[GGA-PBEsol] pristine Si(001)(2×1), band of the twist of SiH2 bonded to C and Ge (mixed with the rock of CH3 bonded to Si; one mode per cell) at the reacting site after the step SiH3CH3(g) → SiH2CH3* + H* (at neighbouring atoms of two dimers in one row (bare Ge and bare Ge)), supercell cross-section 2.4 nm² (remark: not checked against measurements; the product may have lower forms): infrared intensity (per cell, field normal to the surface) = 0.0 km/mol
[GGA-PBEsol] SiO2 (amorphous, dried, strained and exposed Si sites, 1.4 free OH/nm²), band of the O-H stretch of OH bonded to Si (one mode per cell) at the reacting site before the step O-H* + SiMe3(NMe2) → O-SiMe3* + HNMe2, supercell cross-section 1.5 nm² (remark: not checked against measurements; one small patch, and a learned potential made the glass; rough, from few k-points): infrared intensity (per cell, summed over both in-plane directions) = 100 km/mol
[GGA-PBEsol] Ge(100)-(2×1):H,OH (one of each per dimer, OH at the same end of every dimer in a row), band of the umbrella of CH3 bonded to Si (3 modes per cell) at the reacting site after the step O-H* + SiMe3(NMe2) → O-SiMe3* + HNMe2, supercell cross-section 1.3 nm² (remark: not checked against measurements; the product may have lower forms; rough, from few k-points): infrared intensity (per cell, summed over both in-plane directions) = 110 km/mol
[GGA-PBEsol] bare monoclinic HfO2(-111), band of the skeletal bend at Hf bonded to three Cl and two O (mixed with the antisymmetric Hf-O stretch of O bonded to four Hf; antisymmetric Hf-O stretch of O bonded to three Hf; the lower in wavenumber of 2 such; one mode per cell) at the reacting site after the step HfCl4 → HfCl3* + Cl*, 1.3 nm² cell (remark: not checked against measurements; the product may have lower forms; less sure, as it couples to atoms that were held): infrared intensity (per cell, field normal to the surface) = 0.6 km/mol